Within DFT (r2SCAN), scandium titanium tantalum carbide (ScTi2TaC4) (I4/mmm, tetragonal) is found to have a bare Drude plasma energy of 3.59 eV, a lowest plasmon frequency of 16.28 eV, an α_s (opaque sample) of 50 %, a daylight transmittance of a 10 nm film of 28 %, a bandwidth of hyperbolic dispersion of 0.00 eV and a mean interband ε″ (800–2500 nm) of 26.

potassium molybdenum fluoride (K3MoF7) (Cm, monoclinic) was studied in r2SCAN+U, where its average QTAIM atomic volume of K equals 19.5 Å³, its average QTAIM atomic volume of Mo equals 10.7 Å³ and its average QTAIM atomic volume of F equals 15.7 Å³.

In the lab, Fe3Si2O8 (P21/c) shows a Néel temperature of 160 K (laihunite, M2 sheets; M1 iron orders only below 80 K). laihunite (Fe3Si2O8) was studied in r2SCAN+U, where its antiferromagnetic ordering temperature equals 128 K, its mean-field ordering temperature equals 280 K and its Curie–Weiss temperature equals -347 K.

copper cadmium chromium selenide (CuCdCr4Se8) (F-43m, cubic) was studied in DFT (r2SCAN), where its mean atoms-in-molecules (AIM) charge on Cu equals 0.51 e, its mean atoms-in-molecules (AIM) charge on Cd equals 0.80 e, its mean atoms-in-molecules (AIM) charge on Cr equals 1.26 e and its mean atoms-in-molecules (AIM) charge on Se equals -0.79 e.

Within r2SCAN+rVV10, lithium silver gallium bromide (LiAgGaBr5) (C2/c, monoclinic) is found to have an average QTAIM atomic volume of Li of 4.1 Å³, an average QTAIM atomic volume of Ag of 23.7 Å³, an average QTAIM atomic volume of Ga of 12.6 Å³ and an average QTAIM atomic volume of Br of 36.9 Å³.

CaBiO3 (P21/c) was studied in r2SCAN shifted to the HSE06 gap, where its static refractive index n(0) equals 2.40, its clamped-ion dielectric permittivity ε(∞) equals 5.74, its real part of the complex refractive index at 589 nm equals 3.03, its zero-frequency electronic birefringence Δn(0) equals 0.104, its birefringence value (Δn) at λ = 589 nm equals 0.260 and its direct absorption edge (α = 1 μm⁻¹) equals 2.26 eV.

Ti5Ru4In intermetallic (P4/mmm, tetragonal) was studied in DFT (r2SCAN), where its average QTAIM atomic volume of Ti equals 9.9 Å³, its average QTAIM atomic volume of Ru equals 20.1 Å³ and its average QTAIM atomic volume of In equals 23.5 Å³.

Within DFT (r2SCAN), La2Sc3Ga4 intermetallic (P21/c, monoclinic) is found to have a volume of 23.8 Å^3/atom.

sodium manganese indium bromide (NaMnInBr4) (P21/m, monoclinic) was studied in r2SCAN+U+rVV10 shifted to the HSE06 gap, where its static refractive index n(0) equals 1.96, its clamped-ion dielectric permittivity ε(∞) equals 3.85, its real part of the complex refractive index at 589 nm equals 2.04, its zero-frequency electronic birefringence Δn(0) equals 0.096, its birefringence value (Δn) at λ = 589 nm equals 0.113 and its reciprocal dispersive power equals 17.

NbNiZn2 intermetallic (P4/mmm, tetragonal) was studied in DFT (r2SCAN), where its Nb 4d PDOS at E_F (states/eV/Nb atom) equals 0.98, its Ni 3d PDOS at E_F (states/eV/Ni atom) equals 0.66 and its Zn 3d PDOS at E_F (states/eV/Zn atom) equals 0.019.

Within r2SCAN+rVV10, calcium neptunium bromide (CaNpBr6) (C2/m, monoclinic) is found to have a density-of-states mass m_d* for holes of 12 m_0, a VB effective density of states at 300 K of 1e+21 per cm³ and an E(VB) − E(VB−1) in the spin channel of the valence-band maximum of 0.00 eV.

Ca2GaSn2 (C2/m) was studied in DFT (r2SCAN), where its C46 equals -12.0 GPa.

strontium zinc phosphide (Sr2ZnP) (Amm2, orthorhombic) was studied in r2SCAN+rVV10, where its C44 equals 26.6 GPa, its C55 equals 30.2 GPa and its C66 equals 43.1 GPa.

Within DFT (r2SCAN), lithium silver bromide (Li6AgBr8) (Fm-3m, cubic) is found to have a ΔE_f of -1.44 eV/atom.

Within r2SCAN+rVV10 shifted to the HSE06 gap, CaLaAsSe (R3m, rhombohedral) is found to have an ordinary-ray index of refraction at a wavelength of 589 nm of 3.47 and a refractive index at 589 nm for light polarized along c of 3.50.

Within DFT (r2SCAN), calcium nickel rhodium carbide (Ca4Ni2RhC5) (C2/m, monoclinic) is found to have an average QTAIM atomic volume of Ca of 13.8 Å³, an average QTAIM atomic volume of Ni of 18.1 Å³, an average QTAIM atomic volume of Rh of 25.2 Å³ and an average QTAIM atomic volume of C of 15.0 Å³.

Within DFT (r2SCAN), Y5PtAg4 intermetallic (P4/mmm, tetragonal) is found to have a modulus of rigidity (G) of 31.0 GPa, an E of 82.2 GPa, a Poisson's coefficient ν of 0.33, a calculated density of 7.65 g cm⁻³, a bulk modulus of elasticity of 79.4 GPa and a universal anisotropy factor A_U of 0.05.

MgRhPdGe (F-43m) was studied in DFT (r2SCAN), where its ħω_p equals 5.74 eV, its RMS Fermi velocity equals 5.33 ×10⁵ m/s and its ρλ equals 8.64 ×10⁻¹⁶ Ω m².

yttrium magnesium platinum germanide (Y2MgPt3Ge4) (P-4m2, tetragonal) was studied in DFT (r2SCAN), where its volume equals 18.7 Å^3/atom.

Within DFT (r2SCAN), silver bismuth iridium oxide (AgBi2IrO6) (R3, rhombohedral) is found to have a reflectance dip wavelength of 660 nm and a reflectance at the dip of 15 %.

vanadium ruthenium germanide (VRuGe) (P-3m1, trigonal) was studied in DFT (r2SCAN), where its μ_0M_s equals 0.15 T and its electron spin polarisation at ε_F equals -25 %.

Within DFT (r2SCAN), FePd5Se (P4/mmm) is found to have a d(log moment)/d(log volume) of 0.42 and a bulk modulus of elasticity of 150 GPa.

Within DFT (r2SCAN), bismuth oxide (Bi3O5) (P-1, triclinic) is found to have a compression modulus of 70 GPa.

Within DFT (r2SCAN), barium iron ruthenium arsenide (BaFeRuAs2) (I-4m2, tetragonal) (remark: metallic, and in good metals electrons carry most of the heat) is found to have a ratio of bulk to shear moduli (K/G) of 2.21, a compressional wave velocity of 4.14 km/s, a shear wave velocity of 2.20 km/s, an average sound speed v_avg of 2.46 km/s, a characteristic Debye temperature Θ of 265 K and a κ_min of 0.62 W/m-K.